Computed values

amorphous WO<sub>3</sub>, OH coverage 4.1 nm⁻² (native WOx model), reaction O-H* + RuO4 → O* and (RuO4·H)*, cell footprint 1.46 nm², gas pressure set to 10 Pa by transition-state theory on optB88-vdW//r²SCAN+rVV10 (remark: r2SCAN+rVV10 missed its lab check on sticking probabilities; one patch of a glass that a learned potential made; the product can fall back, so it assumes a further step that takes 1 s; with estimated vibrations) -> log10 of the site-normalised net rate (s⁻¹) at 150 °C, parallel reactions not considered -17.6, log10 of the site-normalised net rate (s⁻¹) at 250 °C, parallel reactions not considered -16.5, log10 of the site-normalised net rate (s⁻¹) at 350 °C, parallel reactions not considered -15.7, log10 of the site-normalised net rate (s⁻¹) at 450 °C, parallel reactions not considered -15.1
bare W(110), reaction [S]* + Ru(EtCp)2 → EtCp* + [S]Ru(EtCp)* (Ru(EtCp)2 = bis(ethylcyclopentadienyl)ruthenium) at a full inhibitor layer of butanethiol (bound by BuSH → C4H9* + S* + ½ H2; 2.7 per nm²), 1.48 nm² cell, gas at 10 Pa by transition-state theory on optB88-vdW//r²SCAN+rVV10 (remark: not checked against measurements; a product has no bond to the surface, and might desorb; an unconfirmed saddle; the product can fall back, so it assumes a further step that takes 1 s; the separated products may be too high; with estimated vibrations) -> log10 of the site-normalised net rate (s⁻¹) at 150 °C, parallel reactions not considered -25.6, log10 of the site-normalised net rate (s⁻¹) at 250 °C, parallel reactions not considered -23.6, log10 of the site-normalised net rate (s⁻¹) at 350 °C, parallel reactions not considered -22.2
clean Cu(111) surface, reaction HfCp(NMe2)3 → Hf(C5H5)(NMe2)2* + NMe2* (HfCp(NMe2)3 = (cyclopentadienyl)tris(dimethylamido)hafnium) at a full inhibitor layer of diethyl sulfide (bound by Et2S → C4H9S* + ½ H2; 2.7 per nm²), cell footprint 1.48 nm², gas pressure set to 10 Pa by transition-state theory on rev-vdW-DF2//r²SCAN+rVV10 (remark: not checked against measurements; the inhibitors move aside, over an unknown barrier; the product can fall back, so it assumes a further step that takes 1 s; with estimated vibrations) -> log10 of the site-normalised net rate (s⁻¹) at 150 °C, parallel reactions not considered -38.6, log10 of the site-normalised net rate (s⁻¹) at 250 °C, parallel reactions not considered -34.5, log10 of the site-normalised net rate (s⁻¹) at 350 °C, parallel reactions not considered -31.7
amorphous SiO2 with 4.1 OH per nm², reaction ethanedithiol → C2H5S2* + H* (by S-H scission, opening one of the surface's Si-O bonds; ethanedithiol = 1,2-ethanedithiol), 1.45 nm² cell, gas at 10 Pa by transition-state theory on rev-vdW-DF2//r²SCAN+rVV10 (remark: this method missed its lab check on sticking probabilities; one patch of a glass that a learned potential made; the product can fall back, so it assumes a further step that takes 1 s; the slab has a lower form) -> log10 of the site-normalised net rate (s⁻¹) at 150 °C, parallel reactions not considered -11.0, log10 of the site-normalised net rate (s⁻¹) at 250 °C, parallel reactions not considered -11.5, log10 of the site-normalised net rate (s⁻¹) at 350 °C, parallel reactions not considered -11.9, log10 of the site-normalised net rate (s⁻¹) at 450 °C, parallel reactions not considered -12.1